DFT results

hydrogenated amorphous silicon carbon nitride (SiCN:H) with 39 at.% H (model composition Si36N22C28H54), reaction Si-H + HCl → Si-Cl + H2 of one molecule with one Si-H bond, at one 1.5 Å bond picked for a low product, with the attacked Si bonded to 1 H, 1 N and 2 C, and the leaving H to 1 Si, at the transition state by r2SCAN+rVV10 (remark: the glass is a bond-switching model) → Bader charge of the attacked Si 2.78 e, Bader charge of the leaving H -0.28 e, Bader charge of the molecule's Cl -0.70 e, Bader charge of the transferred H 0.19 e